DFT results

DFT (PBE) gives a neutral v<sub>S</sub> center in wurtzite CdS (36-atom cell) a mean outward shift of the defect site's first shell of neighbours of -0.260 Å and a largest shift of a host atom of 0.620 Å.
DFT (PBE) gives a neutral Ru<sub>Ni</sub> center in RuNiAl<sub>2</sub> in P4/mmm (32-atom cell) a mean outward shift of the defect site's first shell of neighbours of 0.007 Å and a largest shift of a host atom of 0.080 Å.